Cu2CdSiTe2S2 (space group C2), (110) surface, ending in half a plane of Te over Cu, from the bulk band edges / r²SCAN / electron affinity 4.28 eV
calcium titanium nitride CaTiN2 (space group Pmmn), (100) slab, CaTiN2-terminated, with CaTiN2 beneath, from the bulk band edges / r²SCAN / electron affinity 2.64 eV
CdIn2GeAs4 (space group I-42m), (001) slab, terminated by half a layer of In, with 2 As beneath, from the bulk band edges / HSE06 / electron affinity 4.28 eV
Pd(NO3)2 (space group P21/c), (10-1) surface, ending in half a plane of O over N, O, half a plane of O, half a plane of O, Pd, N, O, half a plane of O and 2 O, from the bulk band edges / HSE06 / electron affinity 4.67 eV
BaSn(AsO4)2 (space group C2/m), (001) slab, terminated by half a layer of Ba, with O beneath, from the bulk band edges / r²SCAN / electron affinity 1.10 eV
Bi5Nb3O15 (space group Pnc2), (100) surface, ending in half a plane of Bi over O, from the bulk band edges / r2SCAN+rVV10 / electron affinity 3.82 eV
La5Si3O13 (space group P63/m), (10-10) surface, ending in 2 O over SiO, from the bulk band edges / r²SCAN / electron affinity 3.67 eV
zinc manganese oxide Zn3Mn3O8 (space group C2/m), (11-1) slab, terminated by half a layer of Zn, with 2 O beneath, from the bulk band edges / r²SCAN / electron affinity 4.44 eV
KPO2NH (space group R-3), (0001) slab, terminated by H (out of KH), with O, N, P, K (out of KH) and O beneath, from the bulk band edges / HSE06 / electron affinity 0.61 eV
CdSnAsP (space group I212121), (110) slab, CdSnAs2-terminated, with CdSnP2 beneath, from the bulk band edges / r2SCAN+rVV10 / electron affinity 4.76 eV
Sr3Se2S (space group P-3m1), (10-10) surface, ending in Se (out of SrSe) over Sr (out of SrSe) and SrS, from the bulk band edges / r2SCAN+rVV10 / electron affinity 4.05 eV
clinopyroxene ZnSiO3 (space group C2/c), (100) surface, ending in half a plane of Zn over 2 O, from the bulk band edges / HSE06 / electron affinity 1.82 eV